Calculated properties

Q: What does CCSD(T)//ωB97X-D3(BJ) give for the gas-phase dissociative ionization e⁻ + SiH3(nBu) → SiH2(nBu)⁺ + H + 2 e⁻ (remark: not checked against measurements)?
A: The 0 K thermochemical threshold energy is 10.62 eV.

Q: What does PBEsol on HSE06 geometries give for C on O's site in MgO (Fm-3m) (charge 0, spin 1, about D3d symmetry)?
A: The total spin population on the C atoms is 1.36 electrons, the total spin population on the Mg atoms is 0.27 electrons and the total spin population on the O atoms is 0.37 electrons.

Task: estimate the r2SCAN meta-GGA result for a Ge dangling bond (backed by two Ge and one O) with P in place of the Ge near the interface of HfO2 on Ge(001) (0.3 Å into the Ge from interface 2, the lower (001) face of Ge against HfO2) (remark: one site in one model; one charge is only metastable; the same calculation in HSE06 missed its lab check).
Answer: E(0/-1) − EV, with EV of Ge 0.72 eV

Q: What does r2SCAN meta-GGA give for one hydrogen atom introduced into the amorphous MoN structure (in one cell, at the most stable site, with nearby atoms N 1.03, N 2.16, Mo 2.34 Å away) (remark: a learned potential made the glass)?
A: The Bader charge on H is 0.38 e, the approximate V̄_H per atom is -0.1 Å3 and the Δr_max over all host atoms (found for N) is 0.44 Å.

Task: estimate the transition-state theory on rev-vdW-DF2//r2SCAN+rVV10 result for the reaction [C4H9O3P]H* + MoCl5 → [C4H9O3P]MoCl4* + HCl at a full inhibitor layer of butylphosphonic acid (bound by BuPO3H2 + OH* → PC4H10O3* + H2O; 3.4 per nm²) on a-TiO₂ with an OH site density of 4.1 sites/nm² (lateral cell area 1.46 nm², under 10 Pa of gas) (remark: not checked against measurements; from a constrained structure, not a true saddle; one patch of a glass that a learned potential made; the products lie above the transition state; with estimated vibrations).
Answer: Arrhenius activation energy for reaction from the adsorbed state (400 °C) 0.47 eV, log10 of the rate constant from the adsorbed state in s⁻¹ at 400 °C 7.7 and decadic logarithm of the reaction probability per incident molecule at 400 °C -5.1

Q: What does r2SCAN+rVV10 give for MoCl5 adsorbed on a full inhibitor layer of benzotriazole (bound by benzotriazole + OH* → C6H4N3* + H2O; 2.1 per nm²) on a-SiO₂ with an OH site density of 4.1 sites/nm² (1.45 nm² supercell) (remark: one patch of a glass that a learned potential made; the slab has a lower form)?
A: The nearest-neighbour distance from the molecule's Mo to surface O is 2.23 Å, the height of the precursor's Mo relative to the undisturbed layer's topmost non-H atom is -1.3 Å and the q_Bader of the adsorbed molecule is -0.12 e.

Q: What does ωB97M-V//ωB97X-D3(BJ) give for the gas-phase reaction C₂F₃I⁻ → CFI⁻ + CF₂ (parent molecule: trifluoroiodoethylene) (remark: not checked against measurements)?
A: The E_diss at 0 K is 3.08 eV.

Task: estimate the HSE06 + Boltzmann transport with a constant relaxation time result for ScPdGe (scandium palladium germanide) (P-62m) (relaxed using the r2SCAN functional) (remark: the same calculation in r2SCAN missed its lab check on Hall coefficients for a constant mean free path).
Answer: ordinary low-field Hall coefficient RH for B ∥ a at 295 K (negative for electrons) 1.20 ×10⁻¹⁰ m³/C, low-field ordinary Hall coefficient RH at 295 K for B ∥ c 1.72 ×10⁻¹⁰ m³/C and ordinary Hall coefficient R0 in the weak-field limit at 295 K, averaged over directions (negative for electron-like carriers) 1.37 ×10⁻¹⁰ m³/C